When barium arsenide (BaAs) in P-62m, hexagonal is calculated with GGA-PBEsol, the formation energy is -1.07 eV per atom.

When tantalum titanium nickel germanide (TaTiNi2Ge4) in P4mm, tetragonal (at 10 GPa) is calculated with HSE, the net magnetic moment is 0.22 μB per atom.

We ran GGA-PBEsol on hafnium gallium nitride (Hf3GaN2) in Immm, orthorhombic and found that its density of states within about 0.2 eV of the Fermi level is 0.284 states/eV per atom.

We ran r²SCAN on Sr4HfGe3O12 in P-1, triclinic (on the lattice of Ca4HfGe3O12) (remark: without LO-TO splitting) and found that its highest zone-center phonon frequency is 938 cm⁻¹.

When beta-Bi2Ti4O11 (+1% uniaxial strain along [010]) is calculated with HSE12, the calculated band gap is 3.99 eV. As measured, unstrained Bi2Ti4O11 (monoclinic, C2/c) has an optical gap of 3.24 eV (powder, UV-Vis diffuse reflectance).

We ran r²SCAN on zinc-blende AlAs in F-43m, cubic (-1.5% uniaxial strain along [110]) and found that its density is 3.727 g/cm³, its mean distance to the nearest neighbour is 2.447 Å, its shortest distance from As to its first shell of neighbours is 2.447 Å, its longest distance from As to its first shell of neighbours is 2.457 Å and its mean transverse strain is 0.356 %. As measured, unstrained AlAs (zincblende, F-43m) has a density of 3.7 g/cm³ (298 K).

When cesium lithium gallium sulfide (CsLiGa2S4) in I-4, tetragonal is calculated with HSE, the calculated smallest direct gap is 3.183 eV.

We ran mBEEF on the Ti-Ag-Zn compound TiAgZn2 in Fm-3m, cubic and found that its formation energy is -0.10 eV per atom.